{"formula": "Hf3CN2", "sg": "No. 10", "case": "S substitutional on N (S(N)) (site 1 of 3), 1 out of 8", "xc": "PBEsol", "lattice constant a [Å]": 5.624, "lattice constant b [Å]": 3.245, "lattice constant c [Å]": 7.938, "mean distance from the doped site to its 6 nearest neighbours [Å]": 2.442, "change in volume per atom [%]": 3.851}
{"formula": "Ac", "case": "thin film exposing the (110) face, around 10 angstroms thick, outermost actinium swapped out for lanthanum", "xc": "r²SCAN", "work function [eV]": 3.0}
{"formula": "ordered Ba0.5Ca0.5Al2", "sg": "No. 47", "case": "neutral Al-on-Ca antisite defect (Al(Ca)), 24-atom simulation cell", "xc": "PBE", "density of states within about 0.4 eV of the Fermi level [states/eV per atom]": 0.505}
{"formula": "ordered In0.5Ga0.5S0.5Te0.5", "sg": "No. 31", "xc": "PET-OMAD-S (machine-learned potential)", "bulk modulus [GPa]": 29}
{"formula": "Al4As2S3", "sg": "P-6m2", "xc": "PET-OMAD-S (machine-learned potential)", "volume [Å³/atom]": 20}
{"formula": "MoAl5", "sg": "P6322", "case": "(10-10) surface, 8.5 Å film", "xc": "PBEsol", "density of states within about 0.2 eV of the Fermi level [states/eV per atom]": 0.536}
{"formula": "zincblende Si0.5Ge0.5", "case": "(110) slab, film thickness: 7.8 Å, termination: H", "xc": "LDA", "calculated smallest direct gap [eV]": 1.125}
{"formula": "ScAg2", "sg": "No. 139", "case": "(100) slab, film 3.6 angstroms in thickness", "xc": "PBEsol", "remark": "doubtful: it includes the strain energy of another functional's geometry", "surface energy [J/m2]": 1.5}
{"formula": "YAuPb", "case": "thin film exposing the (110) face, around 10 angstroms thick, outermost gold swapped out for cadmium", "xc": "optB86b-vdW", "work function [eV]": 4.3}
{"formula": "hR3-CaSi2", "xc": "PBE", "remark": "doubtful", "density of states within about 0.4 eV of the Fermi level [states/eV per atom]": 0.215}
{"formula": "TiMoS4", "sg": "No. 187", "xc": "r2SCAN+rVV10", "remark": "doubtful", "density of states within about 0.4 eV of the Fermi level [states/eV per atom]": 0.173}
{"formula": "ordered Mg0.5Cd0.5O", "sg": "No. 123", "xc": "SevenNet-l3i5 (machine-learned potential)", "elastic Debye temperature [K]": 468.0}
{"formula": "AgAl", "sg": "P-3m1", "xc": "PBE", "lattice constant a [Å]": 2.955, "lattice constant c [Å]": 9.039, "density [g/cm³]": 6.550, "mean distance to the nearest neighbour [Å]": 2.774, "shortest distance between two atoms [Å]": 2.774}
{"formula": "HfMoP", "sg": "No. 189", "case": "(10-10) slab, film 6.0 angstroms in thickness", "xc": "PET-MAD-S 1.6 (machine-learned potential)", "surface energy [J/m2]": 2.4}
{"formula": "ordered Hf1.5Zr1.5N2", "sg": "No. 8", "xc": "PBE", "remark": "doubtful: it includes the strain energy of another functional's geometry", "formation energy [eV/atom]": -1.3}
{"formula": "TaMoN", "sg": "No. 129", "case": "(100) slab, film 7.7 angstroms in thickness", "xc": "PBE", "surface energy [J/m2]": 3.1}
{"formula": "Nb4CoP", "sg": "No. 124", "xc": "PBE", "density of states within about 0.4 eV of the Fermi level [states/eV per atom]": 0.913}
{"formula": "Na2ZnTaO4", "sg": "No. 187", "case": "neutral Na-on-Zn antisite defect (Na(Zn)), 32-atom supercell, elemental reference states", "xc": "PET-OMat-S (machine-learned potential)", "formation energy [eV]": -1.6}
{"formula": "Mn2V2O7", "sg": "No. 12", "xc": "PBE0", "net magnetic moment [μB/atom]": 0.9}
{"formula": "Hf3ZrCN", "sg": "No. 38", "case": "(010) slab, film 11.3 angstroms in thickness", "xc": "PBEsol", "surface energy [J/m2]": 2.3}
{"formula": "beta-Sn", "sg": "No. 141", "case": "(100) slab, film 8.9 angstroms in thickness", "xc": "revPBE", "remark": "doubtful: it includes the strain energy of another functional's geometry", "surface energy [J/m2]": 0.3, "lab value": "Sn (I41/amd): mean surface energy = 0.68 J/m² (at the melting point)"}
{"formula": "TaSiC2", "sg": "No. 156", "xc": "PBEsol", "density of states within about 0.4 eV of the Fermi level [states/eV per atom]": 0.258}
{"formula": "TaWSe2Te2", "sg": "No. 156", "case": "P substitutional on Te (P(Te)) (next to 3 Ta), 1 out of 8", "xc": "r2SCAN+D3(BJ)", "lattice constant a [Å]": 3.475, "lattice constant c [Å]": 13.46, "mean distance from the doped site to its 3 nearest neighbours [Å]": 2.436, "change in volume per atom [%]": -1.547}
{"formula": "NiCu", "sg": "No. 12", "case": "(100) slab, film 13.6 angstroms in thickness", "xc": "PBEsol", "mean distance to the nearest neighbour [Å]": 2.420, "distance between the film's outermost nuclei [Å]": 12.34, "shortest distance between two atoms [Å]": 2.343}
{"formula": "ZrTiNbN3", "sg": "No. 44", "xc": "PET-OMAD-S (machine-learned potential)", "remark": "without LO-TO splitting", "highest zone-center phonon frequency [cm-1]": 583}
{"formula": "TiNbRu4Al2", "sg": "No. 123", "case": "neutral Ti-on-Al antisite defect (Ti(Al)) (site 2 of 2), 32-atom simulation cell", "xc": "r²SCAN", "density of states within about 0.4 eV of the Fermi level [states/eV per atom]": 0.494}
{"formula": "NbWSe4", "sg": "No. 187", "case": "Bi substitutional on W (Bi(W)), 1 out of 4", "xc": "r²SCAN", "remark": "doubtful: it includes the strain energy of another functional's geometry", "substitution energy [eV]": 3.9}
{"formula": "ZrO2", "sg": "Pca21", "case": "(100) surface, 10.6 Å film", "xc": "HSE06@PBE", "remark": "doubtful: the cells may differ in a second way, such as a distortion that only some of them made, so their differences needn't come from the stated change", "ionization energy [eV]": 8.3}
{"formula": "ordered Cd0.6Hg0.4S0.2Te0.8", "sg": "No. 8", "xc": "PBEsol", "formation energy [eV/atom]": -0.3}
{"formula": "Hf2ZrSe4Te2", "sg": "No. 12", "case": "nanosheet, 1-layer", "xc": "optB88-vdW", "remark": "doubtful", "density of states within about 0.2 eV of the Fermi level [states/eV per atom]": 0.121}
{"formula": "MnFe", "sg": "Pm-3m", "case": "(110) surface, 9.7 Å film", "xc": "LDA", "remark": "doubtful", "density of states within about 0.2 eV of the Fermi level [states/eV per atom]": 1.268, "spin polarisation near the Fermi level [%]": 44.23, "largest spin moment on one atom [μB]": 2.668}
{"formula": "NbReSi", "sg": "P31m", "case": "Ge substituting for Si (6-fold site), 1 in 9", "xc": "r2SCAN+SOC", "density of states within about 0.4 eV of the Fermi level [states/eV per atom]": 0.456}